Computed values

one Nb atom on free-standing monolayer h-BN with a Stone-Wales defect, where it lands from above by r2SCAN+rVV10 (remark: this method missed its lab check; the atom heals the defect) → height above the sheet's mid-plane 1.79 Å
single Cd atom on freestanding GaS monolayer with one S vacancy in the top S layer, adatom arriving from the upper side, at its relaxed position by r2SCAN+rVV10 (remark: this method missed its lab check) → height above the sheet's mid-plane 4.63 Å